At the r2SCAN level, the (001) surface of Ba2LaTaO6 (space group C2/m) (ending in half a plane of La over O, from the bulk band edges) shows an ionization energy of 3.21 eV.

According to r2SCAN+rVV10 with HSE06 band edges, the point defect Sn<sub>Sb</sub> in CaAgSbTe<sub>3</sub> (space group P2<sub>1</sub>/m, monoclinic) (in the growth that favours it most) has a formation energy E<sub>f</sub> of the defect with charge 0 for a Fermi level at the top of the valence band of 0.56 eV and a formation energy E<sub>f</sub> of the defect with charge -1 for a Fermi level at the top of the valence band of 0.56 eV.

At the r2SCAN+rVV10 level, the (100) surface of Bi2S3 (space group C2/m) (ending in S over S and Bi) shows a surface energy γ of 0.49 J m⁻².

At the r2SCAN with HSE06 band edges level, the point defect Ga<sub>i</sub> in cuspidine-type Pr<sub>4</sub>Ga<sub>2</sub>O<sub>9</sub> (in the growth that favours it most) (remark: further charges may be stable) shows a formation energy E<sub>f</sub> of the defect with charge +3 for a Fermi level at the top of the valence band of -7.70 eV, a formation energy E<sub>f</sub> of the defect with charge +2 for a Fermi level at the top of the valence band of -4.72 eV and a formation energy E<sub>f</sub> of the defect with charge +1 for a Fermi level at the top of the valence band of -2.20 eV.

At the r2SCAN level, the (101) facet of barium strontium hafnium oxide (BaSrHf2O6) (space group I-42m) (terminated by a half-occupied layer of BaO over O) shows a computed E<sub>g</sub>,surf of 3.99 eV.

At the RPA+ on HSE06's orbitals level, migration of the hafnium interstitial in zinc selenide ZnSe (2+ charge state) (remark: this method missed its lab check) shows a migration energy barrier for 3D percolation of 0.66 eV.

At the DD-RSH-CAM level, the point defect Zn<sub>Se</sub> in magnesium zinc selenide MgZnSe<sub>2</sub> (space group P3m1, trigonal) (site 1a at 0 0 0.62) (remark: further charges may be stable) shows a trap level E<sub>t</sub> − E<sub>v</sub> (2+/1+) of 2.20 eV, a trap depth E<sub>c</sub> − E<sub>t</sub> (2+/1+) of 1.39 eV, a trap level E<sub>t</sub> − E<sub>v</sub> (1+/0) of 2.59 eV, a trap depth E<sub>c</sub> − E<sub>t</sub> (1+/0) of 1.00 eV, a trap level E<sub>t</sub> − E<sub>v</sub> (0/1-) of 3.07 eV and a trap depth E<sub>c</sub> − E<sub>t</sub> (0/1-) of 0.52 eV.

At the r2SCAN level, the (10-11) facet of calcium gold aluminum germanide CaAuAl<sub>4</sub>Ge<sub>2</sub> (space group R-3m, rhombohedral) (terminated by half a plane of Ca over Al) shows a surface energy γ of 1.12 J m⁻².